First-principles data

[rev-vdW-DF2] HgRh₂Th₂ (P4/mbm): ΔHf = -0.81 eV per atom
[r2SCAN] Al₃Pd₄Zn (R-3m): ΔHf = -0.82 eV per atom
[r2SCAN] InY₂ (P6₃/mmc): ΔHf = -0.50 eV per atom
[r²SCAN+rVV10] ordered In₀.₇₅Ga₀.₂₅Sb (P-43m): ΔHf = -0.19 eV per atom
[r²SCAN+D4] Cd3(TeO3)2Cl2 (C2/m): ΔHf = -1.27 eV per atom
[r2SCAN] Os₂TaTm (P4/mmm): ΔHf = -0.46 eV per atom
[HSE06+D3] Ag₂S₂SiTe (Cmc2₁): ΔHf = -0.31 eV per atom
[r2SCAN] HfTi2N (C2/m): ΔHf = -1.04 eV per atom